First-principles data

2H-WSe2 (space group P63/mmc) with Cl replacing 1.56% of the Se atoms (5.0×10²⁰ cm⁻³), bulk layered crystal, periodic array of neutral dopants, at the undoped r2SCAN+rVV10 lattice by r2SCAN on r2SCAN+rVV10 geometries (remark: not checked against measurements) => change in the Fermi level's height above the CBM on including SOC (rigid bands of the undoped host filled with as many electrons) -0.003 eV
Br-doped CdTe (F-43m, 4.5×10²⁰ cm⁻³, 3.12% of Te sites substituted), periodic array of neutral dopants, at the undoped r2SCAN+rVV10 lattice by r2SCAN (remark: not checked against measurements) => change in the Fermi level's height above the CBM on including SOC (rigid bands of the undoped host filled with as many electrons) 0.006 eV
AlSb:Cd (F-43m, [Cd] = 1.1×10²¹ cm⁻³, 6.25% of the Al sublattice), periodic array of neutral dopants, at the undoped r2SCAN+rVV10 lattice by r2SCAN (remark: not checked against measurements) => spin–orbit coupling (SOC) contribution to the depth of E_F below the valence band top for the pure host with rigid bands at the same hole density 0.159 eV